PBEsol+DMFT run on Ti5Se4 in I4/m finished: largest lasting magnetic moment of any d shell in the paramagnetic regime = 0.238 Bohr magnetons, highest instantaneous on-site magnetic moment of the d electrons = 1.651 Bohr magnetons, effective mass enhancement = 1.280
PBEsol+DMFT run on monoclinic MnCuSrTe3(010) surface in P2_1/m, monoclinic, film thickness 6.2 Å finished: largest lasting magnetic moment of any d shell in the paramagnetic regime = 4.112 Bohr magnetons, highest instantaneous on-site magnetic moment of the d electrons = 4.182 Bohr magnetons
PBEsol+DMFT run on hexagonal AuCuO2(10-10) surface in P6_3/mmc, hexagonal, film thickness 7.7 Å finished: largest lasting magnetic moment of any d shell in the paramagnetic regime = 0.274 Bohr magnetons, highest instantaneous on-site magnetic moment of the d electrons = 0.861 Bohr magnetons, effective mass enhancement = 1.553
PBEsol+DMFT run on tetragonal PtCo2V in P4/mmm, tetragonal finished: largest lasting magnetic moment of any d shell in the paramagnetic regime = 0.348 Bohr magnetons, highest instantaneous on-site magnetic moment of the d electrons = 1.897 Bohr magnetons
PBEsol+DMFT run on FeAl2Cd4 in C2/m finished: largest lasting magnetic moment of any d shell in the paramagnetic regime = 1.026 Bohr magnetons, highest instantaneous on-site magnetic moment of the d electrons = 1.939 Bohr magnetons, effective mass enhancement = 1.896
PBEsol+DMFT run on Co3Si in I4/mcm finished: largest lasting magnetic moment of any d shell in the paramagnetic regime = 0.333 Bohr magnetons, highest instantaneous on-site magnetic moment of the d electrons = 1.450 Bohr magnetons, effective mass enhancement = 1.603
PBEsol+DMFT run on tetragonal Pd3Co3Fe2 in P-4m2, tetragonal, neutral missing cobalt atom (VCo) (next to 2 Co, 4 Fe and 6 Pd), 32 atoms/cell finished: largest lasting magnetic moment of any d shell in the paramagnetic regime = 2.825 Bohr magnetons, highest instantaneous on-site magnetic moment of the d electrons = 2.952 Bohr magnetons
PBEsol+DMFT run on orthorhombic VMoTa2S8 in Pmm2, orthorhombic finished: largest lasting magnetic moment of any d shell in the paramagnetic regime = 0.868 Bohr magnetons, highest instantaneous on-site magnetic moment of the d electrons = 1.942 Bohr magnetons
PBEsol+DMFT run on tetragonal AlRu2W(110) surface in P4/mmm, tetragonal, film thickness 4.2 Å finished: largest lasting magnetic moment of any d shell in the paramagnetic regime = 0.060 Bohr magnetons, highest instantaneous on-site magnetic moment of the d electrons = 1.514 Bohr magnetons, effective mass enhancement = 1.081
PBEsol+DMFT run on tetragonal RuCaO4 in I4_1, tetragonal, neutral native oxygen interstitial (O_i), 24 atoms/cell finished: largest lasting magnetic moment of any d shell in the paramagnetic regime = 1.404 Bohr magnetons, highest instantaneous on-site magnetic moment of the d electrons = 2.035 Bohr magnetons
PBEsol+DMFT run on α-germanium monotelluride in R3m, rhombohedral, substitutional molybdenum on the germanium site (MoGe), 1 of 16 replaced finished: largest lasting magnetic moment of any d shell in the paramagnetic regime = 3.248 Bohr magnetons, highest instantaneous on-site magnetic moment of the d electrons = 3.466 Bohr magnetons
PBEsol+DMFT run on MnGaGe in P4/nmm finished: largest lasting magnetic moment of any d shell in the paramagnetic regime = 2.434 Bohr magnetons, highest instantaneous on-site magnetic moment of the d electrons = 2.919 Bohr magnetons